DFT (r2SCAN) predicts that orthorhombic IrCuB (space group Fdd2) has a bulk elastic modulus of 202 GPa.

DFT (r2SCAN) predicts that orthorhombic Ni2PbSi (space group Pbcm) has a magnetic moment per atom of 0.00 μB/atom.

r2SCAN+U gives triclinic CuFe2V3O12 (space group P-1) a largest site-resolved magnetic moment of 3.94 μ_B, a saturation magnetization of 0.00 T and a magnetic energy difference ΔE = E_other − EFM (lowest-energy other order) of -11 meV per magnetic atom.

DFT (r2SCAN) gives churchite-type YPO4·2H2O an ion-clamped dielectric constant (r²SCAN) of 2.75.

r2SCAN+DMFT at 600 K with a fixed double counting gives Heusler Co2FeIn (space group Fm-3m) a spectral weight on magnetic ions normalised to the total at the poorer edge of the DMFT energy gap, assigned 0 if there is no gap or a broad band sets it of 0.00 % and a site-averaged persistent magnetic moment μ_Fe in DMFT of 2.68 μ_B.

DFT (r2SCAN) gives Co3Ir7 (space group C2/m) a G of 173 GPa and a tensile modulus of 436 GPa.

DFT (r2SCAN) gives AgAl3As2Se2 (space group Fmm2) a volumetric mass density of 4.36 g/cm³ and a cohesive energy Ec of 3.67 eV/atom.

DFT (r2SCAN) predicts that hexagonal TaMnGe (space group P-62m) has a G of 94 GPa and a tensile modulus of 236 GPa.

hybrid DFT (HSE06) gives ilmenite-type zinc metatitanate (space group R-3) a theoretical E_gap of 4.77 eV. As measured, it has a band gap of 3.06 eV.

r2SCAN+rVV10 gives chalcopyrite lithium aluminum ditelluride(110) a VBM depth below vacuum of 5.95 eV.

r2SCAN+rVV10 predicts that orthorhombic dialuminum trisulfide (space group Imm2) has a bulk elastic modulus of 40 GPa.

DFT (r2SCAN) gives orthorhombic Mn3Al4(100) (space group Immm) a γ_surf of 1.24 J/m2.

DFT (r2SCAN) predicts that orthorhombic TiCoP (space group Pnma) has a theoretical E_gap of 0.00 eV.

DFT (r2SCAN) predicts that Ba2Ru2O7 (space group Fd-3m) has a largest site-resolved magnetic moment of 1.42 μ_B, a saturation magnetization of 0.02 T, an abs((N_↑ − N_↓)/(N_↑ + N_↓)) at EF of 35 % and a magnetic energy difference ΔE = E_other − EFM (lowest-energy other order) of -56 meV per magnetic atom.

DFT (r2SCAN) gives Co2CuGe2 (space group P-6m2) a formation energy of 0.12 eV/atom.

DFT (r2SCAN) gives tetragonal Fe5Pd7 (space group P4/mmm) a volumetric mass density of 10.17 g/cm³, a decomposition energy ΔEd (compound minus competing phases) of 10 meV atom⁻¹, a cohesive energy Ec of 4.47 eV/atom and a density of states at the Fermi level of 0.62 per eV per atom.

DFT (r2SCAN) predicts that triclinic TaWO5 (space group P-1) has a formation energy of -2.62 eV/atom.

DFT (r2SCAN) predicts that tetragonal barium ditelluride (space group I4/mcm) has a theoretical E_gap of 0.77 eV.

DFT (r2SCAN) predicts that cubic Co2FeAl(110) (space group Fm-3m) has a vacuum work function of 4.77 eV.

hybrid DFT (HSE06) predicts that tetragonal CdZnSi2As4 (space group I-4) has a magnetic moment per atom of 0.00 μB/atom.

DFT (r2SCAN) gives rhombohedral Nb3O(20-25) (space group R-3c) a γ_surf of 2.09 J/m2.

r2SCAN+rVV10 predicts that monoclinic Sc3Bi2Te (space group C2/m) has a volumetric mass density of 7.16 g/cm³, a decomposition energy ΔEd (compound minus competing phases) of 18 meV atom⁻¹, a cohesive energy Ec of 4.37 eV/atom and a density of states at the Fermi level of 0.392 per eV per atom.

DFT (r2SCAN) gives the (10-17) surface of HfZn3Ga3 (space group R-3m) a vacuum work function of 3.94 eV.

r2SCAN+rVV10 predicts that trigonal SrCd2As2 (space group P-3m1) has a volumetric mass density of 6.04 g/cm³, a decomposition energy ΔEd (compound minus competing phases) of -92 meV atom⁻¹ and a cohesive energy Ec of 2.93 eV/atom.

DFT (r2SCAN) gives orthorhombic Cr5Si (space group Cmmm) an average volume per atom of 12.3 Å³ per atom.

DFT (r2SCAN) predicts that orthorhombic Mn3Pd5 (space group Cmmm) has a magnetic moment per atom of 0.53 μB/atom.

the RPA on the volume (on r2SCAN's orbitals) predicts that tetragonal CuInSiTe4 (space group I-4) has a V0 (RPA) of 29.99 Å³ per atom.

DFT (r2SCAN) gives rhombohedral NdFe12B6 (space group R-3m) a volumetric mass density of 7.25 g/cm³, a decomposition energy ΔEd (compound minus competing phases) of 67 meV atom⁻¹ and a density of states at the Fermi level of 0.58 per eV per atom.

DFT (r2SCAN) predicts that tetragonal Os5AlSi4 (space group P4/mmm) has a volumetric mass density of 14.16 g/cm³, a decomposition energy ΔEd (compound minus competing phases) of 5 meV atom⁻¹, a cohesive energy Ec of 6.69 eV/atom and a density of states at the Fermi level of 0.27 per eV per atom.

r2SCAN+U predicts that perovskite iron titanium trioxide (space group Pnma) has a formation energy of -2.53 eV/atom. As measured, FeTiO3 (R-3) has a formation enthalpy of -295.55 kcal/mol (298 K).

r2SCAN+rVV10 predicts that the (114) surface of CsCu2P (space group I41/amd) (remark: may be polar) has a γ_surf of 0.74 J/m2.

DFT (r2SCAN) predicts that ZrS (space group P4/nmm) has a volumetric mass density of 5.68 g/cm³, a decomposition energy ΔEd (compound minus competing phases) of 197 meV atom⁻¹, a cohesive energy Ec of 5.99 eV/atom and a density of states at the Fermi level of 0.67 per eV per atom.